{"compound": "α-Al2O3", "space_group": "R-3c", "system": "Si on Al's site next to a vacancy of Al, charge +1, spin 3/2, about C3 symmetry, nucleus: Al with 6 O at 1.84 to 1.99 Å, 1.87 Å from the atom with the most spin, mean of 3 alike", "method": "DD-PBE0 on HSE06 geometries", "remark": "the ground state is unsure", "quadrupole coupling eQVzz/h of ²⁷Al [MHz]": -2.00, "net spin on the atom (in its Voronoi cell) [electrons]": -0.005}